First-principles data

HSE06 hybrid DFT predicts that a H interstitial defect adjacent to a Pd substitutional in diamond cubic Si (charge 0, spin 1/2, about C1 symmetry, nucleus: Si with 3 Si at 2.33 to 2.37 Å, 1 Pd at 2.41 Å and 1 H at 2.57 Å, with the most spin) has a spin-up minus spin-down electron count in the atom's Voronoi cell of 0.243 electrons, a spin-up minus spin-down s occupation in the atom's PAW sphere of 0.018 electrons and a N_p↑ − N_p↓ in the atom's PAW sphere of 0.094 electrons. r2SCAN on HSE06 geometries gives Ge replacing Hf in hafnon (HfSiO4) (charge -1, spin 1/2, about C2v symmetry, nucleus: O with 1 Si at 1.63 Å, 1 Ge at 2.07 Å and 1 Hf at 2.23 Å, 2.07 Å from the atom with the most spin, mean of 2 alike) (remark: this charge is never the stable one) a spin-up minus spin-down electron count in the atom's Voronoi cell of 0.082 electrons. DD-PBE0 on HSE06 geometries predicts that a vacancy of N next to interstitial H in β-Si3N4 (space group P63/m) (charge -3, spin 1/2, on the N site with 3 Si at a mean 1.74 Å, about Cs symmetry, nucleus: Si with 3 N at 1.83 Å and 1 Si at 2.38 Å, 2.38 Å from the atom with the most spin, mean of 2 alike) has a spin-up minus spin-down electron count in the atom's Voronoi cell of 0.194 electrons. DD-PBE0 on HSE06 geometries gives a C-site vacancy adjacent to P replacing Si in 4H-SiC (4H polytype, charge +2, spin 1/2, on the quasi-cubic site of C and the quasi-cubic site of Si, about C3v symmetry, nucleus: Si with 4 C at 1.87 to 1.93 Å, 3.05 Å from the atom with the most spin, mean of 3 alike) a spin-up minus spin-down electron count in the atom's Voronoi cell of 0.019 electrons. PBEsol on HSE06 geometries predicts that F on O's site next to F on O's site in α-quartz SiO2 (space group P3221) (charge +1, spin 1/2, about C1 symmetry, nucleus: Si with 2 O at 1.58 Å and 2 F at 1.59 to 1.86 Å, 2.84 Å from the atom with the most spin) (remark: this charge is never the stable one) has a spin-up minus spin-down electron count in the atom's Voronoi cell of 0.201 electrons. DD-PBE0 on HSE06 geometries predicts that Mn replacing Hf in monoclinic HfO2 (charge -2, spin 5/2, about C1 symmetry, nucleus: Mn with 7 O at 2.09 to 2.44 Å, part of the defect and with the most spin) has a spin-up minus spin-down electron count in the atom's Voronoi cell of 4.649 electrons.